Simulation summary

free-standing (100) slab of polar orthorhombic (Pca21) ZrO2 with 2 cation layers, without surface passivation, polar axis along [001] by HSE06 on r²SCAN+rVV10 geometries (remark: not checked against measurements) -> bulk energy of the parent phase with respect to monoclinic P21/c bulk 62.7 meV per cation
free-standing (101) slab of polar orthorhombic (Pca21) Hf0.5Zr0.5O2 with 8 cation layers, pristine surfaces, after in-plane lattice relaxation, polar axis [001], Hf and Zr occupying alternate planes, areas and face polarity assigned from the unrelaxed cut by HSE06 on r²SCAN+rVV10 geometries (remark: not checked against measurements) -> bulk energy of the parent phase with respect to monoclinic P21/c bulk 66.5 meV per cation
free-standing (001) slab of polar orthorhombic (Pca21) HfO2 with 3 cation layers, Ps along c, 1×2 surface mesh, O²⁻ added to and removed from the positive and negative faces respectively, 1 each per 52 Å² cell by LDA on r²SCAN+rVV10 geometries (remark: not checked against measurements) -> bulk energy of the parent phase with respect to monoclinic P21/c bulk 48.6 meV per cation